Simulation summary

S diffusion along the coincidence interface of Cu(111) with Ru(0001), matched at 13:12 surface cells, rotated by 16.1°, Ru strained by -2.7% and -2.7% by PBEsol (remark: the same calculation in r2SCAN missed its lab check; an idealized interface) => segregation energy referenced to the solute's lowest-energy site in bulk Cu (negative values favor segregation) -0.57 eV
intergranular titanium diffusion along the Σ3(112)[1-10] symmetrical tilt boundary in fcc copper by PBEsol (remark: the same calculation in r2SCAN missed its lab check) => segregation energy referenced to the solute's lowest-energy site in bulk Cu (negative values favor segregation) -0.20 eV
O diffusion along the coincidence interface of Cu(111) with C-terminated 3C-SiC(-1-1-1), 13:9 coincidence cell, rotation angle 13.9°, SiC strained by -1.4% and -1.4% by PBEsol (remark: the same calculation in r2SCAN missed its lab check; an idealized interface) => segregation energy referenced to the solute's lowest-energy site in bulk Cu (negative values favor segregation) -1.13 eV
hydrogen diffusion along the CSL heterointerface of Cu(111) and Al-terminated α-phase Al2O3(0001), 13:4 coincidence cell, rotation angle 13.9°, Al2O3 strained by -4.2% and -4.2% by RPBE (remark: the same calculation in r2SCAN missed its lab check; an idealized interface; the cell's two interfaces act on each other across the thin layer) => segregation energy referenced to the solute's lowest-energy site in bulk Cu (negative values favor segregation) -0.68 eV
Au diffusion along the coincidence-site-lattice interface between Cu(111) and N-terminated WC-structured TaN(0001), 4:3 coincidence cell, rotation angle 30°, TaN strained by -0.6% and -0.6% by PBEsol (remark: the same calculation in r2SCAN missed its lab check; an idealized interface) => segregation energy referenced to the solute's lowest-energy site in bulk Cu (negative values favor segregation) -0.04 eV